Ba$_{2}$H$_{3}$I [P$\bar{3}$m1] by r2SCAN+rVV10 => ε(0) 10.1
LiYCu$_{2}$Al$_{2}$ [Cmmm] by r2SCAN => line resistivity at 8 nm linewidth and 300 K (square cross-section, r2SCAN) 22.6 μΩ cm
NiAsS [P213] by r2SCAN => net magnetic moment μ 0.06 Bohr magnetons per atom
Zr$_{4}$CN$_{3}$ [P4/mmm], spin polarization neglected by r2SCAN => volume per atom 12.3 Å³ per atom
RaZn$_{2}$ [P6/mmm] by r2SCAN => net magnetic moment μ 0.00 Bohr magnetons per atom
AgTeS [P2/m] by r2SCAN => net magnetic moment μ 0.00 Bohr magnetons per atom
LuSiS [P4/nmm] by PBEsol => phonon-limited resistivity along the most conductive direction at 300 K 12.16 μΩ cm, ρ$_{max}$/ρ$_{min}$ over crystal directions 22.09, phonon-limited electrical resistivity at 77 K from the Ziman formula 1.73 μΩ cm, phonon-limited (1/ρ)(dρ/dT) at T = 300 K 0.39 % per K, Drude relaxation time at 300 K 9.5 fs, ħω_p (PBEsol) 5.36 eV
Li2TlFeF6 [R-3] by r2SCAN+U => calculated energy gap 3.42 eV
divanadium hydride [P4$_{2}$/nnm] by r2SCAN => E$_{f}$ -0.15 eV per atom
Ac$_{2}$CdH$_{2}$ [I4/mmm] by LDA => net magnetic moment μ 0.00 Bohr magnetons per atom
MoMn$_{2}$B$_{4}$ [Immm] by PBEsol => phonon-limited resistivity along the most conductive direction at 300 K 11.41 μΩ cm, mean spin polarisation of the phonon-limited current 33 %, unsigned mean current spin polarisation with phonon scattering alone 33 %, maximum spin polarization of the phonon-limited current over all directions 46 %
hafnium diarsenide [Pnma] by r2SCAN+rVV10 => volume per atom 18.6 Å³ per atom
LaP5 [P21/m] by r2SCAN => E$_{f}$ -0.69 eV per atom
Rb2GaBiH2 [#44] by r2SCAN+rVV10 with independent particles and r2SCAN+rVV10's gap, where absorption reaches 1 per μm (remark: by direct transitions alone, 0.17 eV above the indirect gap) => threshold energy hν for an absorption coefficient of 1 per micron 1.56 eV
Mg$_{2}$Pt$_{2}$Sn [P$\bar{3}$m1] by r2SCAN => E$_{f}$ -0.70 eV per atom
cadmium chloride [R$\bar{3}$m] by DD-RSH-CAM with spin-orbit coupling => calculated energy by which the lowest direct gap exceeds the band gap with the DD-RSH-CAM functional 0.15 eV
Na$_{3}$Cd$_{2}$TaO$_{6}$ [C2/m] by Boltzmann equation in r2SCAN => coherence fraction κ$_{C}$/(κ$_{P}$ + κ$_{C}$) at 300 K from r2SCAN BTE calculations 11 %, average lattice thermal conductivity at 300 K (r2SCAN) 3.82 W m⁻¹ K⁻¹, κ$_{L}$ anisotropy (max/min) at 300 K from the r²SCAN phonon BTE 1.46, κ$_{lat}$ along the lowest-conductivity axis (T = 300 K, BTE, r²SCAN) 2.92 W m⁻¹ K⁻¹, r2SCAN Boltzmann-equation mean phonon linewidth relative to frequency at 300 K 4.2 %
Mg4Hg3Pb [Im-3m], element: Hg by PET-OMAD, harmonic (on a structure that the potential relaxed and DFT didn't) => MLIP-predicted lowest ω$_{opt}$(Γ) (< 0 if imaginary) 20 cm^-1, ML-potential frequency of the top Gamma-point phonon excluding the LO shift 219 cm^-1, MLIP-predicted frequency of the softest cell-doubling mode (negative for an unstable mode) 17 cm^-1, largest imaginary phonon frequency from a machine-learning potential (given as negative, 0 if none) 0 cm^-1, highest phonon frequency from a machine-learned interatomic potential 222 cm^-1, ⟨ω$_{ph}$⟩ (ML potential) 103 cm^-1
Nb6SnSb [Pm-3] by r2SCAN => minimum plasma energy ħω_p over all directions 3.10 eV, ħω_p (largest principal component) 3.10 eV, rms Fermi velocity 2.34 10⁵ m/s, resistivity–mean free path product 14.8 10⁻¹⁶ Ω m², best-axis ρλ product 14.8 10⁻¹⁶ Ω m², highest ρλ among the transport axes 14.8 10⁻¹⁶ Ω m²
Na$_{2}$SrCdSb$_{2}$ [Pmc2$_{1}$] by r2SCAN+rVV10 => mass density 4.66 g/cc, decomposition energy (negative if stable) -31 meV per atom, E$_{coh}$ 2.62 eV per atom
Rb$_{2}$SrBeI$_{6}$ [Cmc2$_{1}$] by r2SCAN, harmonic => frequency of the lowest-lying optic mode at the Brillouin-zone centre (r²SCAN, imaginary taken as negative) 17 cm^-1, ω$_{max}$(Γ) (r2SCAN, no LO-TO splitting) 450 cm^-1, softest cell-doubling zone-boundary phonon in r2SCAN (imaginary frequencies given as negative) 14 cm^-1, phonon ω$_{min}$ (r2SCAN, negative if imaginary, else 0) 0 cm^-1, maximum phonon wavenumber at the r2SCAN level 457 cm^-1, r²SCAN mean phonon frequency 100 cm^-1
CaZnGeO$_{4}$ [I$\bar{4}$] by r2SCAN => max. k_t² 8.2 %, largest d$_{33}$ over all crystal orientations 15.6 pC/N, maximum longitudinal piezoelectric stress coefficient 1.05 C m⁻², g$_{33}$,max 119.2 mV m/N, piezoelectric d coefficient for hydrostatic loading 0.0 pC/N, maximum shear-mode piezoelectric charge coefficient 47.5 pC/N
Zn(SCN)$_{2}$ [Fdd2] by r2SCAN => electronic part of the relative permittivity (ε$_{el}$) 2.38, min ω$_{opt}$(Γ) 14 cm^-1, highest zone-centre vibrational frequency including the LO shift 2218 cm^-1
lithium aluminum disulfide [P3m1] by r2SCAN => calculated E$_{g}$^dir 3.84 eV
half-Heusler MgPdSb by PBEsol => resistivity of a square wire of width 8 nm at 300 K 21.0 μΩ cm
CaIn$_{2}$ [P6$_{3}$/mmc] by r2SCAN+rVV10 => net magnetic moment μ 0.00 Bohr magnetons per atom
Li$_{2}$SiS$_{3}$ [Cmc2$_{1}$] by HSE06 => calculated energy gap 4.13 eV
LuBeAlC2 [P2/m] by r2SCAN+rVV10 => E$_{f}$ -0.49 eV per atom
Zn$_{5}$Sb$_{2}$Br$_{4}$ [C2] by r2SCAN+rVV10 => dimensionless Fröhlich parameter α (electrons) 0.91, E$_{b}$ of the large electron polaron 16.5 meV, Fröhlich coupling constant for holes 2.14, large hole polaron binding energy 39.6 meV, static relative permittivity ε$_{s}$ entering the polaron model 10.5, mean longitudinal optical phonon energy ħω_LO 18 meV
Sr3TlN [#221] by r2SCAN => largest local moment 0.50 μ_B, μ$_{0M}$ 0.00 T, abs(P(E$_{F}$)) 0.0 %, ferromagnetic stabilization energy relative to the lowest competing magnetic order -22 meV per magnetic atom
Cs$_{3}$HTe [Pm$\bar{3}$m] by r2SCAN => pressure coefficient of the mean refractive index 37.49 10⁻³ per GPa, maximum stress-optic constant C 10.42 per TPa, maximum M$_{2}$ (longitudinal acoustic mode) 21.85 10⁻¹⁵ s³/kg, largest Brillouin scattering figure of merit n⁷p²/ρv 241.2 10⁻⁹ m² s/kg
CsNi$_{3}$HgS$_{2}$ [R$\bar{3}$m] by r2SCAN => net magnetic moment μ 0.00 Bohr magnetons per atom